Calculated properties

crystal & system & functional & remark & ΔWF upon coating [eV] \\
\hline
bare Au(111) substrate & ordered monolayer of the amine C6H7N (R-NH2 → RNH2*, R = phenyl), 4.58 molecules per nm², 2 per cell & rev-vdW-DF2 & this kind of calculation missed its lab check; such changes were mostly too negative; without the herringbone reconstruction; no molecule is bonded to the surface & -0.79 \\